Calculated properties

formula & symmetry & system & method & remark & result \\
\hline
Si-I & - & Te$_\text{Si}$–Se$_\text{Si}$ complex, in its lowest form at each charge & DD-r2SCAN & - & (+2/+1) defect level above the top of the valence band 0.67 eV; dε(+2/+1)/dP, referenced to the VBM -6 meV/GPa; pressure coefficient of E$_C$ − ε(+2/+1) -11 meV/GPa \\
c-BAs & - & point defect Sc$_\text{B}$, net spin 1 μB at charge +1 and 0 μB at charge 0 & HSE06 hybrid DFT & it has rearranged away from the named sites & (+1/0) defect level above the top of the valence band 0.17 eV; (+1/0) defect level below the bottom of the conduction band 1.66 eV \\
HfZrO$_4$ & Pc & H$_\text{i}$–Sc$_\text{Hf}$ complex, an ordered alloy, in its lowest form at each charge & HSE06 hybrid DFT & not checked against measurements & (0/-2) defect level above the top of the valence band 4.23 eV; dε(0/-2)/dP, referenced to the VBM 7 meV/GPa; pressure coefficient of E$_C$ − ε(0/-2) 3 meV/GPa \\
Al$_4$Sb$_3$As & P-43m & point defect Si$_\text{Sb}$, an ordered alloy & r2SCAN+rVV10 with HSE06 band edges & spin-orbit coupling matters here, and is left out; may be too deep; only probably shallow; this method missed its lab check & (0/-1) defect level above the top of the valence band 0.10 eV; (0/-1) defect level below the bottom of the conduction band 1.33 eV \\
monoclinic HfO$_2$ & P2$_1$/c & H$_\text{i}$–La$_\text{Hf}$ complex, in its lowest form at each charge & HSE06 hybrid DFT & not checked against measurements & (0/-2) defect level above the top of the valence band 4.20 eV; dε(0/-2)/dP, referenced to the VBM 2 meV/GPa; pressure coefficient of E$_C$ − ε(0/-2) -2 meV/GPa \\
zinc-blende GaAs & - & point defect W$_\text{i}$, net spin 2 μB at charge +2 and 1 μB at charge +1 & HSE06 hybrid DFT & - & (+2/+1) defect level above the top of the valence band 0.47 eV; (+2/+1) defect level below the bottom of the conduction band 0.88 eV \\
zinc-blende ZnS & F-43m & point defect As$_\text{i}$ & r2SCAN with HSE06 band edges & a lower state may be missing; may be too deep; a charge may not be stable; the host's gap may be too narrow & (+2/+1) defect level above the top of the valence band 0.66 eV; (+2/+1) defect level below the bottom of the conduction band 2.72 eV \\
w-AlN & - & point defect B$_\text{Al}$ & HSE06 hybrid DFT & the host's gap may be too narrow & (+1/0) defect level above the top of the valence band 0.54 eV; (+1/0) defect level below the bottom of the conduction band 5.06 eV \\
4H-SiC & - & P$_\text{Si}$–Mg$_\text{Si}$ complex, in its lowest form at each charge & DD-r2SCAN & not checked against measurements & (+1/0) defect level above the top of the valence band 0.49 eV; dε(+1/0)/dP, referenced to the VBM 0 meV/GPa; pressure coefficient of E$_C$ − ε(+1/0) 3 meV/GPa \\
rutile SnO$_2$ & - & point defect V$_\text{O}$, net spin 1 μB at charge +1 and 0 μB at charge 0 & DD-r2SCAN & - & (+1/0) defect level above the top of the valence band 3.13 eV; (+1/0) defect level below the bottom of the conduction band 0.85 eV \\
MgZn$_3$Se$_4$ & P-43m & point defect Si$_\text{i}$, an ordered alloy & HSE06 hybrid DFT & a lower state may be missing; a charge may not be stable; the host's gap may be too narrow; this method missed its lab check & (+2/+1) defect level above the top of the valence band 1.55 eV; (+2/+1) defect level below the bottom of the conduction band 1.09 eV; (+1/0) defect level above the top of the valence band 1.61 eV; (+1/0) defect level below the bottom of the conduction band 1.02 eV \\
MgZnO$_2$ & Pmc2$_1$ & point defect B$_\text{i}$, an ordered alloy & r2SCAN with HSE06 band edges + a hydrogenic model with r2SCAN's band mass & a lower state may be missing; the host's gap may be too narrow & (+1/0) defect level above the top of the valence band 3.78 eV; (+1/0) defect level below the bottom of the conduction band 0.08 eV \\
Cr on W's site in free-standing monolayer WSSe (Janus 2H) & - & - & dielectric-dependent range-separated hybrid r2SCAN & such values missed their lab check & (0/-1) defect level above the top of the valence band 2.01 eV; (0/-1) defect level below the bottom of the conduction band 0.76 eV; CTL (0/-1) w.r.t. vacuum -4.11 eV; (-1/-2) defect level above the top of the valence band 3.00 eV; (-1/-2) defect level below the bottom of the conduction band -0.24 eV; CTL (-1/-2) w.r.t. vacuum -3.11 eV \\
rhombohedral BaTiO$_3$ & - & point defect N$_\text{O}$ & HSE06 hybrid DFT & the host's gap is unsure; not checked against measurements & (+4/+3) defect level above the top of the valence band 1.19 eV; (+4/+3) defect level below the bottom of the conduction band 2.97 eV; (+3/+2) defect level above the top of the valence band 1.77 eV; (+3/+2) defect level below the bottom of the conduction band 2.39 eV; (+2/-1) defect level above the top of the valence band 1.78 eV; (+2/-1) defect level below the bottom of the conduction band 2.37 eV \\
an extra Ca atom in hydrogenated amorphous silicon carbonitride (SiCN:H) with 21% H & - & mean over cells' lowest sites & PBEsol on r2SCAN geometries & not checked against measurements; the glass is a bond-switching model; the guest binds to a flaw of the glass in some cells; this method may prefer other sites; a charge between them is left out, as it didn't stay on the guest & (+2/0) defect level above the top of the valence band 0.72 eV \\
Ta3N5 & Cmcm & Ir on Ta's site, on the 8f site with 6 N neighbours at a mean 2.09 Å & r2SCAN with HSE06 band edges & spin-orbit coupling matters here, and is left out; less sure for a partly filled d or f shell & (+3/+1) defect level above the top of the valence band 0.77 eV; (+3/+1) defect level below the bottom of the conduction band 1.50 eV; (-1/-2) defect level above the top of the valence band 1.55 eV; (-1/-2) defect level below the bottom of the conduction band 0.72 eV \\
Mg$_3$CdTe$_4$ & P-43m & point defect Ru$_\text{i}$, an ordered alloy & DD-RSH-CAM & a lower state may be missing; spin-orbit coupling matters here, and is left out; less sure for a partly filled d or f shell; a charge may not be stable; this method missed its lab check & (+3/+2) defect level above the top of the valence band 0.11 eV; (+3/+2) defect level below the bottom of the conduction band 3.25 eV; (+2/+1) defect level above the top of the valence band 0.17 eV; (+2/+1) defect level below the bottom of the conduction band 3.18 eV; (0/-1) defect level above the top of the valence band 3.31 eV; (0/-1) defect level below the bottom of the conduction band 0.04 eV \\
HfSiO4 & I41/amd & K on Hf's site & r2SCAN with HSE06 band edges + a polaron self-interaction correction & the host's gap may be too narrow; the carriers probably lie mostly on the host's atoms & (-2/-3) defect level above the top of the valence band 1.95 eV; (-2/-3) defect level below the bottom of the conduction band 5.30 eV \\
Al$_7$BN$_8$ & Cm & point defect Ag$_\text{i}$, an ordered alloy & r2SCAN with HSE06 band edges & a lower state may be missing; less sure for a partly filled d or f shell; the host's gap may be too narrow & (+2/+1) defect level above the top of the valence band 0.41 eV; (+2/+1) defect level below the bottom of the conduction band 4.68 eV; (+1/0) defect level above the top of the valence band 3.63 eV; (+1/0) defect level below the bottom of the conduction band 1.46 eV; (0/-1) defect level above the top of the valence band 4.20 eV; (0/-1) defect level below the bottom of the conduction band 0.89 eV \\
an extra Ir atom in amorphous SiOCN with 11% H & - & mean over cells' lowest sites & r2SCAN+rVV10 on r2SCAN geometries & not checked against measurements; the glass is a bond-switching model & (+1/0) defect level above the top of the valence band 1.29 eV; (0/-1) defect level above the top of the valence band 2.55 eV \\
low quartz (SiO$_2$) & - & Cu$_\text{i}$–C$_\text{O}$ complex, net spin 1 μB at charge +2 and 2 μB at charge +1 & HISS & may be a broken-symmetry spin state; the spin is unsure; this method missed its lab check & (+2/+1) defect level above the top of the valence band 1.60 eV; (+2/+1) defect level below the bottom of the conduction band 7.37 eV \\
InAlP$_2$ & P-4m2 & vanadium substituting for In & r2SCAN with HSE06 band edges & less sure for a partly filled d or f shell; this method missed its lab check & (+1/0) defect level above the top of the valence band 0.31 eV; (+1/0) defect level below the bottom of the conduction band 1.96 eV; (0/-1) defect level above the top of the valence band 1.79 eV; (0/-1) defect level below the bottom of the conduction band 0.48 eV \\
Ga7AlAs8 & F-43m & P on Al's site, an ordered alloy & HSE06 hybrid DFT & spin-orbit coupling matters here, and is left out & (+2/+1) defect level above the top of the valence band 0.74 eV; (+2/+1) defect level below the bottom of the conduction band 0.75 eV; (+1/0) defect level above the top of the valence band 1.07 eV; (+1/0) defect level below the bottom of the conduction band 0.42 eV \\
CaF2 & Fm-3m & interstitial F, net spin 0 μB at charge +1 and 1 μB at charge 0 & r2SCAN meta-GGA & the spin is unsure; may be a broken-symmetry spin state; one charge would lose its carrier to a band; this method missed its lab check & (+1/0) defect level above the top of the valence band -0.15 eV; (+1/0) defect level below the bottom of the conduction band 8.18 eV \\
wurtzite GaN & P6$_3$mc & Si$_\text{Ga}$–Li$_\text{Ga}$ complex, in its lowest form at each charge & r2SCAN meta-GGA & not checked against measurements & (0/-1) defect level above the top of the valence band 0.37 eV; dε(0/-1)/dP, referenced to the VBM -6 meV/GPa; pressure coefficient of E$_C$ − ε(0/-1) 42 meV/GPa \\
tetragonal PbTiO$_3$ & P4mm & point defect Au$_\text{Ti}$ & DD-RSH-CAM & spin-orbit coupling matters here, and is left out; less sure for a partly filled d or f shell & (0/-1) defect level above the top of the valence band 0.53 eV; (0/-1) defect level below the bottom of the conduction band 3.33 eV; (-1/-3) defect level above the top of the valence band 1.25 eV; (-1/-3) defect level below the bottom of the conduction band 2.61 eV \\
Ga replacing one Sn atom in isolated 1L puckered SnSe & - & - & r2SCAN+rVV10 + spin-orbit coupling & one charge is never the lowest in HSE06 (negative U); such values missed their lab check & (+1/0) defect level above the top of the valence band 0.62 eV; (+1/0) defect level below the bottom of the conduction band 0.68 eV; CTL (+1/0) w.r.t. vacuum -4.03 eV; (0/-1) defect level above the top of the valence band 0.60 eV; (0/-1) defect level below the bottom of the conduction band 0.70 eV; CTL (0/-1) w.r.t. vacuum -4.04 eV \\
C & Fd-3m & Zn on C's site, net spin 1 μB at charge -1 and 0 μB at charge -2 & HSE06 hybrid DFT & - & (-1/-2) defect level above the top of the valence band 3.00 eV; (-1/-2) defect level below the bottom of the conduction band 2.29 eV \\
bixbyite In$_2$O$_3$ & - & point defect Te$_\text{O}$, net spin 1 μB at charge +3 and 0 μB at charge +2, in a metastable form at charge +3 & DD-r2SCAN & it has rearranged away from the named sites; one charge is never the lowest (negative U) & (+3/+2) defect level above the top of the valence band 1.19 eV; (+3/+2) defect level below the bottom of the conduction band 2.33 eV \\
sapphire (Al$_2$O$_3$) & - & point defect W$_\text{i}$, net spin 2 μB at charge +2 and 1 μB at charge +1 & r2SCAN meta-GGA & this method missed its lab check & (+2/+1) defect level above the top of the valence band 4.71 eV; (+2/+1) defect level below the bottom of the conduction band 2.44 eV \\
a vacancy of Mo in free-standing monolayer MoS2 (2H) under 4% biaxial tension & - & - & dielectric-dependent range-separated hybrid r2SCAN & a charge is only barely stable; such values missed their lab check & (+1/0) defect level above the top of the valence band 0.10 eV; (+1/0) defect level below the bottom of the conduction band 1.66 eV; CTL (+1/0) w.r.t. vacuum -6.26 eV \\
Zn$_4$SeS$_3$ & P-43m & point defect Ge$_\text{S}$, an ordered alloy & DD-RSH-CAM & - & (+4/+1) defect level above the top of the valence band 1.01 eV; (+4/+1) defect level below the bottom of the conduction band 2.69 eV; (+1/0) defect level above the top of the valence band 1.31 eV; (+1/0) defect level below the bottom of the conduction band 2.39 eV; (0/-1) defect level above the top of the valence band 2.34 eV; (0/-1) defect level below the bottom of the conduction band 1.36 eV \\